Calculations on SrCuNiP2 [F222] (I-4m2 order) with PBEsol+DMFT yield a largest long-lived d-shell local moment in the paramagnetic state of 0.067 Bohr magnetons, a largest unscreened (instantaneous) d-shell local moment of 0.954 Bohr magnetons and a quasiparticle mass enhancement factor m*/mb of 1.199. With PBEsol+DMFT, we obtain for V5Ru4Ir [P4/mmm] a largest long-lived d-shell local moment in the paramagnetic state of 0.478 Bohr magnetons, a largest unscreened (instantaneous) d-shell local moment of 1.931 Bohr magnetons and a quasiparticle mass enhancement factor m*/mb of 1.336. Calculations on Mn4Ir2Co [R-3m, no. 166] (cell parameters taken from Ti4Ir2Co) with PBEsol+DMFT yield a largest long-lived d-shell local moment in the paramagnetic state of 4.027 Bohr magnetons and a largest unscreened (instantaneous) d-shell local moment of 4.125 Bohr magnetons. Calculations on CrRuFe2 [P4/mmm] with PBEsol+DMFT yield a largest long-lived d-shell local moment in the paramagnetic state of 0.687 Bohr magnetons, a largest unscreened (instantaneous) d-shell local moment of 2.061 Bohr magnetons and a quasiparticle mass enhancement factor m*/mb of 1.764. Calculations on NbCo3Si2 [P4/mmm, no. 123] with PBEsol+DMFT yield a largest long-lived d-shell local moment in the paramagnetic state of 0.216 Bohr magnetons, a largest unscreened (instantaneous) d-shell local moment of 1.722 Bohr magnetons and a quasiparticle mass enhancement factor m*/mb of 1.444. Calculations on PrCuO3 [R-3c, no. 167] (+3.38% shear deformation between [11-20] and [0001]) with PBEsol+DMFT yield a largest long-lived d-shell local moment in the paramagnetic state of 0.129 Bohr magnetons, a largest unscreened (instantaneous) d-shell local moment of 0.941 Bohr magnetons and a quasiparticle mass enhancement factor m*/mb of 1.344. With PBEsol+DMFT, we obtain for Pd5Ni4 [C2/m] a largest long-lived d-shell local moment in the paramagnetic state of 0.661 Bohr magnetons, a largest unscreened (instantaneous) d-shell local moment of 1.052 Bohr magnetons and a quasiparticle mass enhancement factor m*/mb of 2.467. Calculations on TaCoIr [P6_3/mmc, no. 194] with PBEsol+DMFT yield a largest long-lived d-shell local moment in the paramagnetic state of 0.208 Bohr magnetons, a largest unscreened (instantaneous) d-shell local moment of 1.417 Bohr magnetons and a quasiparticle mass enhancement factor m*/mb of 1.256.